DFT results

revTPSS gives ordered Hf0.5Zr0.5C (space group #187) a DOS within ~0.4 eV of E_F of 0.183 states/eV per atom.
DFT (r2SCAN) gives Mo2Ru7Co3 (space group Pm) (+4.5% shear strain between [100] and [010]) a net magnetization of 0.27 μB per atom.
DFT (r2SCAN) gives TiCo6Ge6 (space group P6/mmm) (-2% uniaxial strain along [11-20]) a DOS within ~0.4 eV of E_F of 0.650 states/eV per atom, an E(ε) − E(0) of 4.759 meV atom⁻¹ and a σ_uniaxial (tensile > 0) of -5.831 GPa.
DFT (r2SCAN) gives Ni2GeSi (space group P4/nmm) a volume of 12.2 Å³/atom.
DFT (LDA) gives lithium cyanamide (space group #139) (+1% (001) biaxial strain) a m_e* of 0.71 m_e.
PET-MAD-S 1.6 (machine-learned potential) predicts that Sr2Zn3Ga4Pb (space group #115) (+1.6% strain applied along the [110] axis) has an E(ε) − E(0) of 1.064 meV atom⁻¹ and a σ_uniaxial (tensile > 0) of 0.968 GPa.
r²SCAN+rVV10 predicts that CuGeS3 (space group #11) has a unit-cell edge length a of 6.526 Å, a b-axis length of 3.422 Å, a lattice parameter c of 9.292 Å, a density ρ of 3.772 g cm⁻³, an average distance from each atom to its closest neighbor of 2.238 Å and a cell angle beta (conventional cell) of 99.66 deg.
LDA (VWN) gives NaHTe (space group #129) a hole effective mass (harmonic mean over directions) of 0.828 m_e.
In experiments on PdTe (kotulskite, P63/mmc), the formation enthalpy is -37.7 kJ/mol (298.15 K). DFT-PBEsol predicts that palladium monotelluride (space group #216) has a formation energy from the elements of -0.11 eV atom⁻¹.
HSE06+D3(BJ) predicts that C5H3Br2N (space group Fmm2) has a formation energy from the elements of -0.01 eV atom⁻¹.
r²SCAN+D3(BJ) predicts that Mo2S2SeTe (space group #156) has a lowest optical-branch frequency at the BZ center (negative for an imaginary mode) of 28.80 cm-1.
DFT-PBEsol predicts that ReFe (space group #51) (lattice parameters set to MnFe values) has a DOS within ~0.2 eV of E_F of 0.763 states/eV per atom and an average electron speed at the Fermi level of 4.783 10⁵ m/s.
PBE0 gives MgHg3S2Se2 (space group #160) (lattice parameters set to MgCd3S2Se2 values) a calculated energy gap of 1.12 eV.
When PdSe (P42/m) is measured, the density is 7.8 g/cm³. r²SCAN+rVV10 gives palladium(II) selenide (space group #186) a density ρ of 7.171 g cm⁻³, an average distance from each atom to its closest neighbor of 2.435 Å, a unit-cell edge length a of 3.681 Å, a lattice parameter c of 7.315 Å and a minimum distance from Pd to any other atom of 2.435 Å.
LAK predicts that Sc3IrRhPb (space group #139) (ordered, space group I4/mmm, 100% unlike pairs) (remark: doubtful: it includes the strain energy of another functional's geometry) has a formation energy from the elements of -0.83 eV atom⁻¹.
DFT-PBEsol predicts that ordered Sr0.8Ca0.2S (space group #139) has a K_0 of 54 GPa.